First-principles data

slab model of the antipolar orthorhombic Pbca ZrO<sub>2</sub> (201) surface (free-standing, 8 cation layers), 3 adsorbed H<sub>2</sub>O per face per 75 Å² surface unit cell, indices based on a 10.1 × 5.3 × 5.1 Å unit cell
functional: PBEsol on r2SCAN+rVV10 geometries
remark: not checked against measurements; sensitive to the arrangement of H
magnitude of the difference between its faces' vacuum levels: 0.00 eV

the Σ15 (5-12)[11-2] symmetric tilt grain boundary in fcc Cu
functional: LAK + Landauer transport
remark: the same calculation in r2SCAN missed its lab check
specific resistance: 0.132 fΩ m²
mean electron reflection probability: 13.1 %
Landauer conductance per area: 0.9907 ×10¹⁵ S/m²